When an oxygen vacancy with F added, close to the interface between SiO<sub>2</sub> and 4H-SiC(11-20) (depth in a-SiO<sub>2</sub> = 0.6 Å, relative to interface 1) is calculated with DFT-HSE06 (remark: one site in one model), the net spin moment (charge state -1) is 0.00 μB, the length of the F atom's shortest bond, to Si (charge state -1) is 1.603 Å and the intrinsic atomic orbital (IAO) charge of the F atom (charge state -1) is -0.55 e.